Calculated properties

Task: estimate the r2SCAN+SOC result for Sr3Ga2SnGe (space group Imm2).
Answer: V/N 29.2 Å^3/atom